First-principles data

Formula	Functional	Remark	Result
Pm-3n Nb3Au(110) on F-43m ScNiBi(110)	r²SCAN+rVV10	this method failed a lab check: work of separation	work of separation W_sep 2.71 J m-2
Fm-3m Mg2Si(110) on Immm Rb2PtS2(011)	r²SCAN+rVV10	-	work of separation W_sep 0.450 J m-2; shortest interatomic distance across the interface 2.76 angstrom; potential step due to the interface dipole 2.78 eV